Computed values

Within r²SCAN, LaIn₄ in Cmmm (spin-orbit: if heavy) is found to have a minimum over directions of the phonon-limited resistivity ρ at 300 K (r2SCAN, with SOC correction if any) of 27.47 uOhm cm, a resistivity anisotropy ρ_max/ρ_min (r2SCAN, with any spin-orbit correction) of 1.45, an electrical resistivity due to phonon scattering at 77 K in the Ziman approximation, using r2SCAN with any correction for spin-orbit interaction of 7.73 uOhm cm, a r2SCAN phonon-limited temperature coefficient of resistivity α at 300 K with any correction for spin-orbit coupling of 0.340 % per K, a Drude relaxation time at 300 K of 7.08 fs and an unscreened plasma frequency ωp from the r²SCAN functional of 4.48 eV.
Ba2In7Ge in P4mm (spin-orbit: if heavy) was studied in r²SCAN, where its minimum over directions of the phonon-limited resistivity ρ at 300 K (r2SCAN, with SOC correction if any) equals 29.25 uOhm cm, its resistivity anisotropy ρ_max/ρ_min (r2SCAN, with any spin-orbit correction) equals 9.88, its electrical resistivity due to phonon scattering at 77 K in the Ziman approximation, using r2SCAN with any correction for spin-orbit interaction equals 9.46 uOhm cm, its r2SCAN phonon-limited temperature coefficient of resistivity α at 300 K with any correction for spin-orbit coupling equals 0.340 % per K, its τ_Drude (300 K, r2SCAN, SOC-corrected where applicable) equals 7.5 fs and its Drude plasma energy at the r2SCAN level, with any correction for the spin-orbit interaction equals 3.96 eV.
La2ZnO2 in I4/mmm was studied in r²SCAN, where its minimum over directions of the phonon-limited resistivity ρ at 300 K (r2SCAN, with SOC correction if any) equals 47.73 uOhm cm.
Within r²SCAN, YNiRh₂Si₂ in Imma is found to have a minimum over directions of the phonon-limited resistivity ρ at 300 K (r2SCAN, with SOC correction if any) of 20.15 uOhm cm.